First-principles data

pristine (0001) facet of α-phase Al2O3, F atom (bonded to C, and to Al of the surface) of intact adsorbed CHF3, adsorbate coverage of 0.73 per nm² / PBEsol ΔSCF on r2SCAN+rVV10 geometries (remark: not checked against measurements) / F 1s XPS chemical shift referenced to the F atom bonded to C in the free CHF3 molecule -0.50 eV